Calculated properties

[r²SCAN+U] Ca2CrO3(PO4) in Cm: energy separation between the spin-up and spin-down valence band maxima = 1.57 eV, CBM offset between the two spin channels = 0.88 eV
[r²SCAN+rVV10] Tl3OI in P6_3/mmc: enthalpy of formation = -0.71 eV atom⁻¹
[r2SCAN meta-GGA] ZrTa4Ru5 in P4/mmm: plasma frequency ω_p = 4.31 eV, rms Fermi velocity ⟨v_F²⟩^(1/2) = 4.05 ×10⁵ m/s, product of electrical resistivity ρ and carrier mean free path λ = 12.3 ×10⁻¹⁶ Ω m², minimum unscreened plasma frequency = 3.23 eV, Drude plasma energy (maximum over directions) = 4.76 eV, figure of merit ρλ along the optimal transport axis = 10.5 ×10⁻¹⁶ Ω m²
[r2SCAN meta-GGA] Mg2ZnGa2 in Amm2: plasma frequency ω_p = 8.33 eV, rms Fermi velocity ⟨v_F²⟩^(1/2) = 12.5 ×10⁵ m/s, product of electrical resistivity ρ and carrier mean free path λ = 9.42 ×10⁻¹⁶ Ω m², minimum unscreened plasma frequency = 7.49 eV, Drude plasma energy (maximum over directions) = 9.26 eV, figure of merit ρλ along the optimal transport axis = 7.86 ×10⁻¹⁶ Ω m²
[HSE06 hybrid DFT] Ni3Mn2Nb(PO4)6 in P1: calculated energy gap = 0.70 eV
[r2SCAN meta-GGA] Pa6C5H in C2/m: average volume of protactinium atoms by Bader partitioning = 19.5 Å³, average volume of carbon atoms by Bader partitioning = 13.5 Å³, average volume of hydrogen atoms by Bader partitioning = 6.7 Å³
[r²SCAN+U] LaEuCoH6 in F-43m: average spin moment per Eu atom including induced moments = 7.12 μB, average spin moment per Co atom including induced moments = 1.87 μB
[r2SCAN meta-GGA] Y3Pt8Zn in R3m: Zn-site V_zz = -3.31 ×10²¹ V/m², electric field gradient asymmetry η at the zinc nucleus = 0.00, absolute value of the nuclear quadrupole coupling constant of zinc = 9.78 MHz, frequency of the uppermost Zn NQR line = 2.93 MHz
[r2SCAN meta-GGA] Cu14ZnSi in Amm2: average volume of copper atoms by Bader partitioning = 11.5 Å³, average volume of zinc atoms by Bader partitioning = 11.2 Å³, average volume of silicon atoms by Bader partitioning = 13.5 Å³
[r²SCAN+rVV10] Hf2BCl2 in R-3m: 450 nm reflectance = 18 %, 550 nm reflectance = 32 %, 633 nm reflectance = 36 %, 650 nm reflectance = 35 %
[r2SCAN meta-GGA] CaPt2Ge2 in P4/nmm: unscreened Drude plasma energy = 4.88 eV, lowest bare plasma energy over all polarisations = 2.04 eV, lowest plasmon energy = 15.05 eV, localised surface plasmon Q factor (−ε_1/ε_2) for 633 nm light = 0.85, solar absorptance α_s (opaque) = 34 %, T_vis of a 10 nm film = 38 %
[r²SCAN+U+rVV10] Mn3FeCl8 in C2/m: calculated energy gap = 3.08 eV
[r2SCAN meta-GGA] ScNi4Rh in F-43m: interband contribution to ε_2 at 3 eV = 14, interband contribution to ε_2 at 5 eV = 7.6
[r2SCAN meta-GGA] SmRh6Ge4 in P-6m2: number of electrons in occupied 4p states per Ge atom = 2.7, occupied Ge 4p band center relative to the Fermi level = -4.08 eV
[r2SCAN meta-GGA] CaNi2GeAs in I4mm: Ca-site V_zz = -0.64 ×10²¹ V/m², electric field gradient asymmetry η at the calcium nucleus = 0.00, absolute value of the nuclear quadrupole coupling constant of calcium = 0.634 MHz, frequency of the uppermost Ca NQR line = 0.136 MHz, Ni-site V_zz = 0.98 ×10²¹ V/m², electric field gradient asymmetry η at the nickel nucleus = 0.99
[r2SCAN meta-GGA] ordered CaAuIn0.5Ga1.5 in Cm: absorption cross section per unit volume of a small sphere in water from 400 to 700 nm = 13 μm²/μm³, absorption cross section per unit volume of a small sphere in water from 700 to 1350 nm = 5.9 μm²/μm³